DFT results

formula & method & remark & result \\
\hline
fcc Ag (111) grown on trigonal Li2ZrF6 (20-21) & r2SCAN+rVV10 & this method failed a lab check: work of separation & work of separation W_sep 0.240 J m-2 \\
Fm-3m NaBr(100) on F-43m AlAs(100), fit 2 & r2SCAN+rVV10 & - & work of separation W_sep 0.468 J m-2; shortest nearest-neighbour distance across the interface 2.95 Å; dipole potential step across the interface -1.78 eV \\
fluorite ThO2 (111) grown on monoclinic La2Si2O7 (001) & r2SCAN+rVV10 & - & work of separation W_sep 0.900 J m-2; shortest nearest-neighbour distance across the interface 2.31 Å; dipole potential step across the interface -0.536 eV \\
F-43m GaAs(110) on Cmcm BaPdS2(010) & r2SCAN+rVV10 & - & work of separation W_sep 0.538 J m-2; shortest nearest-neighbour distance across the interface 2.47 Å; dipole potential step across the interface 2.03 eV \\